Simulation summary

* Mg<sub>2</sub>LuB<sub>6</sub> (Cmmm, #65): revPBE electronic DOS in a window of about ±0.4 eV centered on the Fermi energy 0.189 states/eV per atom
* V<sub>5</sub>B<sub>2</sub>Si (Fmmm, #69), substitutional niobium on the vanadium site (3-fold site), substitution level 1/20: r²SCAN+SOC electronic DOS in a window of about ±0.4 eV centered on the Fermi energy 0.402 states/eV per atom
* LaIBr (P-6m2, #187), neutral missing iodine atom, calculated in a cell of 24 atoms: PBE+D3(BJ) (remark: doubtful) electronic DOS in a window of about ±0.4 eV centered on the Fermi energy 0.891 states/eV per atom
* FePt<sub>2</sub>Ni (R3m, #160): PBE electronic DOS in a window of about ±0.4 eV centered on the Fermi energy 1.056 states/eV per atom, spin polarization near the Fermi level -39.02 %, maximum local spin moment 2.882 μB
* SnSi<sub>3</sub>CGe<sub>3</sub> (Pmm2, #25), substitutional bismuth on the tin site, substitution level 1/4: r²SCAN electronic DOS in a window of about ±0.4 eV centered on the Fermi energy 0.132 states/eV per atom
* NbMoS4 (P-6m2), Cl substituting for S (next to 3 Nb), 1 in 16: PBE+D3(BJ) electronic DOS in a window of about ±0.4 eV centered on the Fermi energy 0.280 states/eV per atom
* CdSn<sub>5</sub>O<sub>6</sub> (Pmm2, #25): r²SCAN+rVV10 electronic DOS in a window of about ±0.4 eV centered on the Fermi energy 0.112 states/eV per atom
* HfTa<sub>2</sub>C<sub>3</sub> (I4/mmm, #139), neutral hafnium-on-tantalum antisite defect, calculated in a cell of 30 atoms: PBEsol electronic DOS in a window of about ±0.4 eV centered on the Fermi energy 0.278 states/eV per atom
* ordered TaW<sub>1.5</sub>Mo<sub>0.5</sub> (Cmm2, #35): r²SCAN electronic DOS in a window of about ±0.4 eV centered on the Fermi energy 0.527 states/eV per atom
* cuprostibite (dicopper antimonide), substitutional lead on the antimony site, 25% Pb-doped: optB86b-vdW electronic DOS in a window of about ±0.4 eV centered on the Fermi energy 0.309 states/eV per atom
* HfTiV<sub>2</sub>Si<sub>8</sub> (Cm, #8): r²SCAN+D3(BJ) electronic DOS in a window of about ±0.4 eV centered on the Fermi energy 0.427 states/eV per atom, excess enthalpy over a mechanical mixture of Amm2 TiVSi<sub>4</sub> and Amm2 HfVSi<sub>4</sub> 13.30 meV/atom
* shandite-type Co3Pb2S2 (R-3m), Al substituting for Pb (8-fold site), 12.5% Al: PBEsol electronic DOS in a window of about ±0.4 eV centered on the Fermi energy 0.684 states/eV per atom, spin polarization near the Fermi level 2.90 %, net μ<sub>spin</sub> per cell 2.176 μB, maximum local spin moment 0.191 μB
* Li<sub>4</sub>CaMgSi<sub>2</sub> (R3m, #160): PBE+D3(BJ) electronic DOS in a window of about ±0.4 eV centered on the Fermi energy 0.184 states/eV per atom
* AgIn (Pm, #6), substitutional cadmium on the silver site (next to 6 Ag and 6 In), 20% Cd-doped: PBEsol electronic DOS in a window of about ±0.4 eV centered on the Fermi energy 0.351 states/eV per atom
* CuS2 (Pa-3): optB88-vdW electronic DOS in a window of about ±0.4 eV centered on the Fermi energy 0.542 states/eV per atom
* TlIn (R-3m, #166): LDA electronic DOS in a window of about ±0.4 eV centered on the Fermi energy 0.460 states/eV per atom